Computed values

Task: estimate the Meep, on r²SCAN with the gap of HSE06 result for SiSeS (space group I-42d).
Answer: wire-grid extinction ratio at 193 nm 32.5 dB and wire-grid transmittance at 193 nm 30 %

Q: What does Meep, on r²SCAN with the gap of HSE06 give for PdCl2 (space group P21/c)?
A: The wire-grid extinction ratio at 193 nm is 22.4 dB and the wire-grid transmittance at 193 nm is 31 %.

Q: What does Meep, on r²SCAN with the gap of VASP's G₀W₀@r²SCAN give for MoCrNi₂O₈ (space group Amm2) (gap: G0W0, wavelength: 193, period: 100, width: 30, height: 150)?
A: The wire-grid extinction ratio at 193 nm is 53.6 dB and the wire-grid transmittance at 193 nm is 28 %.

Q: What does Meep, on r²SCAN with the gap of HSE06 give for ordered In₀.₇₅Ga₀.₂₅N (space group Pmn2₁)?
A: The wire-grid extinction ratio at 193 nm is 42.3 dB and the wire-grid transmittance at 193 nm is 26 %.

Task: estimate the Meep, on r²SCAN with the gap of G₀W₀@r²SCAN result for NbTi₂GaScSbO₁₂ (space group Cm) (gap: G0W0, wavelength: 193, period: 100, width: 30, height: 150).
Answer: wire-grid extinction ratio at 193 nm 38.1 dB and wire-grid transmittance at 193 nm 25 %

Task: estimate the Meep, on r²SCAN with the gap of HSE06 result for Ti₂Dy₂O₇ (space group P2₁).
Answer: wire-grid extinction ratio at 193 nm 39.2 dB and wire-grid transmittance at 193 nm 26 %

Task: estimate the Meep, on r²SCAN+U with the gap of HSE06 result for MoCuO₄-III (space group P-1).
Answer: wire-grid extinction ratio at 193 nm 27.7 dB and wire-grid transmittance at 193 nm 28 %

Task: estimate the Meep, on r²SCAN with the gap of HSE06 result for Ca2Al3C4 (space group R-3m).
Answer: wire-grid extinction ratio at 193 nm 34.7 dB and wire-grid transmittance at 193 nm 23 %

Q: What does Meep, on r²SCAN+rVV10 with the gap of G₀W₀@r²SCAN give for Ag₃PS₄ (space group Pmn2₁) (gap: G0W0, wavelength: 193, period: 100, width: 30, height: 150)?
A: The wire-grid extinction ratio at 193 nm is 37.7 dB and the wire-grid transmittance at 193 nm is 26 %.

Task: estimate the Meep, on r²SCAN with the gap of HSE06 result for ferroelectric TaLiO₃.
Answer: wire-grid extinction ratio at 193 nm 36.9 dB and wire-grid transmittance at 193 nm 18 %

Q: What does Meep, on r²SCAN with the gap of HSE06 give for CdZn3Mn4S8 (space group P-4) (gap: HSE06, wavelength: 193, period: 100, width: 27, height: 150)?
A: The wire-grid extinction ratio at 193 nm is 49.1 dB and the wire-grid transmittance at 193 nm is 35 %.

Task: estimate the Meep, on r²SCAN with the gap of HSE06 result for Cd2ZnI6 (space group P21/c).
Answer: wire-grid extinction ratio at 193 nm 37.2 dB and wire-grid transmittance at 193 nm 23 %

Q: What does Meep, on r²SCAN give for NiAs-type SnAu?
A: The wire-grid extinction ratio at 193 nm is 9.2 dB and the wire-grid transmittance at 193 nm is 24 %.

Q: What does Meep, on r²SCAN with the gap of HSE06 give for MgZn2N2 (space group Ibca)?
A: The wire-grid extinction ratio at 193 nm is 36.5 dB and the wire-grid transmittance at 193 nm is 25 %.

Q: What does Meep, on r²SCAN+rVV10 with the gap of HSE06 give for InSb?
A: The wire-grid extinction ratio at 193 nm is 10.6 dB and the wire-grid transmittance at 193 nm is 29 %.

Q: What does Meep, on r²SCAN with the gap of HSE06 give for Al3Ti4Ta2NbO20 (space group Cm)?
A: The wire-grid extinction ratio at 193 nm is 51.1 dB and the wire-grid transmittance at 193 nm is 28 %.

Q: What does an index that was given by hand give for Pt₂KS₃ (space group R-3m) (gap: HSE06, wavelength: 193, period: 100, width: 30, height: 150) (remark: with an index that was given by hand)?
A: The wire-grid extinction ratio at 193 nm is 53.3 dB, the wire-grid transmittance at 193 nm is 28 %, the film's refractive index n at 193 nm is 2.23 and the film's extinction coefficient k at 193 nm is 1.15.

Task: estimate the Meep, on r²SCAN with the gap of HSE06 result for ordered Ba₂GaTa₀.₁₂₅Nb₀.₈₇₅O₆ (space group Fm-3m).
Answer: wire-grid extinction ratio at 193 nm 55.1 dB and wire-grid transmittance at 193 nm 28 %

Q: What does Meep, on r²SCAN with the gap of HSE06 give for ordered Zr₀.₅Ti₀.₅O₂ (space group P2/c)?
A: The wire-grid extinction ratio at 193 nm is 40.6 dB and the wire-grid transmittance at 193 nm is 19 %.

Q: What does Meep, on r²SCAN+rVV10 with the gap of HSE06 give for ordered AgCu₂TaTe₀.₅Se₃.₅ (space group Pm)?
A: The wire-grid extinction ratio at 193 nm is 38.0 dB and the wire-grid transmittance at 193 nm is 25 %.

Task: estimate the Meep, on r²SCAN result for SnCu₂S₂Cl₂ (space group R-3m).
Answer: wire-grid extinction ratio at 193 nm 29.0 dB and wire-grid transmittance at 193 nm 30 %

Q: What does Meep, on r²SCAN+rVV10 give for InBiO₂ (space group Cmcm)?
A: The wire-grid extinction ratio at 193 nm is 14.1 dB and the wire-grid transmittance at 193 nm is 28 %.

Q: What does Meep, on r²SCAN give for Bi₃Sb (space group R3m)?
A: The wire-grid extinction ratio at 193 nm is 7.3 dB and the wire-grid transmittance at 193 nm is 20 %.

Task: estimate the Meep, on r²SCAN+U with the gap of HSE06 result for brannerite V₂CdO₆ (gap: HSE06, wavelength: 193, period: 100, width: 30, height: 200).
Answer: wire-grid extinction ratio at 193 nm 53.2 dB and wire-grid transmittance at 193 nm 19 %